Crystal  System  Functional  Remark  Result
an N vacancy with added H near the interface of Al2O3 on GaN(0001)  1.5 Å into the GaN from interface 1, the Ga face, (0001), of GaN against Al2O3  TASK  one site in one model; the passivant doesn't stay bonded at the defect; includes a wider rearrangement of the stack; its depth differs with its charge; the same calculation in HSE06 missed its lab check  +4/+2 trap level above the GaN valence band edge 0.89 eV; +2/0 trap level above the GaN valence band edge 1.99 eV
interstitial O near the interface of HfO2 on GaN(0001)  3.5 Å into the amorphous HfO2 from interface 1, the Ga face, (0001), of GaN against HfO2, bonded to 3 Hf + 1 O at charge 0, bonded to 4 Hf at charge -2  r²SCAN  one site in one model; includes a wider rearrangement of the stack; not converged with the cell's size; the same calculation in HSE06 missed its lab check  0/-2 trap level above the GaN valence band edge 0.16 eV